Calculated properties

[HSE06-D3(BJ)//r²SCAN+rVV10] amorphous SiO2 with 4.1 OH per nm², reaction O-[C5H10F3Si]* + MoO2Cl2 → O-MoOCl2(O[C5H10F3Si])* at a full inhibitor layer of (dimethylamino)dimethyl(3,3,3-trifluoropropyl)silane (bound by SiMe2(C2H4CF3)(NMe2) + H* → SiC5H10F3* + C2H7N; 2.1 per nm²), 1.45 nm² cell (remark: not checked against measurements; an unconfirmed saddle; one patch of a glass that a learned potential made; the slab has a lower form): transition-state energy (relative to the separated reactants) = 1.51 eV, activation barrier (from the adsorbed state) = 2.06 eV
[optB88-vdW//r²SCAN+rVV10] clean Mo(110) surface, reaction [C4H11O3Si]H* + MoO2Cl2 → [C4H11O3Si]MoO2Cl* + HCl at a full inhibitor layer of butyltrihydroxysilane (bound by Si(nBu)(OH)3 → SiC4H11O3* + ½ H2; 5.2 per nm²), simulation cell cross-section 1.54 nm² (remark: not checked against measurements; from a constrained structure, not a true saddle; the reference layer relaxed to a lower form; the top may be a constrained point on the way into the layer): transition-state energy (relative to the separated reactants) = 0.53 eV
[r²SCAN+rVV10] bare TiN(100) slab, reaction RuO4 → RuO3* + O* at a full inhibitor layer of 1-octanethiol (bound by OctSH → C8H17S* + ½ H2; 5.6 per nm²), less one molecule per cell,, simulation cell cross-section 1.78 nm² (remark: not checked against measurements; from a constrained structure, not a true saddle; the reference layer relaxed to a lower form): transition-state energy (relative to the separated reactants) = -4.85 eV, activation barrier (from the adsorbed state) = 0.96 eV, shift of the transition-state energy by the inhibitor (inhibited less uninhibited surface, each at its best site) = 2.14 eV
[rev-vdW-DF2//r²SCAN+rVV10] clean Ru(0001) surface, reaction Ru(acac)2(CO)2 → Ru(acac)2(CO)* + CO* (Ru(acac)2(CO)2 = bis(acetylacetonato)dicarbonylruthenium) at a full inhibitor layer of butanethiol (bound by BuSH → C4H9S* + ½ H2; 5.7 per nm²), less one molecule per cell,, simulation cell cross-section 1.57 nm² (remark: not checked against measurements; a higher saddle may lie on the way; from a constrained structure, not a true saddle; the inhibitors move aside, over an unknown barrier): transition-state energy (relative to the separated reactants) = 2.47 eV, activation barrier (from the adsorbed state) = 3.15 eV, shift of the transition-state energy by the inhibitor (inhibited less uninhibited surface, each at its best site) = 5.47 eV
[rev-vdW-DF2//r²SCAN+rVV10] clean W(110) surface, reaction MoCp2H2 → C10H11Mo* + H* (by C-H scission; MoCp2H2 = bis(cyclopentadienyl)dihydridomolybdenum) at a full inhibitor layer of butanethiol (bound by BuSH → C4H9S* + ½ H2; 6.1 per nm²), less one molecule per cell,, simulation cell cross-section 1.48 nm² (remark: not checked against measurements; an unconfirmed saddle; the inhibitors move aside, over an unknown barrier; the reference layer relaxed to a lower form): transition-state energy (relative to the separated reactants) = 0.83 eV, activation barrier (from the adsorbed state) = 1.29 eV
[HSE06-D3(BJ)//r²SCAN+rVV10] amorphous HfO2 with 6.7 OH per nm², reaction O-H* + Hf(NMe2)4 → O-Hf(NMe2)3* + HNMe2 (Hf(NMe2)4 = tetrakis(dimethylamido)hafnium) at a full inhibitor layer of pinacolborane (bound by HBpin + H* → BC6H12O2* + H2; 3.3 per nm²), less one molecule per cell,, 1.19 nm² cell (remark: not checked against measurements; a surface atom is drawn up, over an unknown barrier; an unconfirmed saddle; one patch of a glass that a learned potential made): transition-state energy (relative to the separated reactants) = 2.07 eV, activation barrier (from the adsorbed state) = 3.06 eV, shift of the transition-state energy by the inhibitor (inhibited less uninhibited surface, each at its best site) = 4.13 eV
[r²SCAN+rVV10] clean Cu(111) surface, reaction Ru(PhEt)(Et-chd) → Ru(PhEt)* + Et-chd* (Ru(PhEt)(Et-chd) = (1-ethyl-1,4-cyclohexadiene)(ethylbenzene)ruthenium) at a full inhibitor layer of acetylacetone (enol) (bound by Hacac → C5H7O2* + ½ H2; 2.7 per nm²), simulation cell cross-section 1.48 nm² (remark: not checked against measurements; a spectator ligand has slipped on or left its metal; an unconfirmed saddle; the inhibitors move aside, over an unknown barrier): transition-state energy (relative to the separated reactants) = 1.81 eV, activation barrier (from the adsorbed state) = 2.51 eV, shift of the transition-state energy by the inhibitor (inhibited less uninhibited surface, each at its best site) = 2.09 eV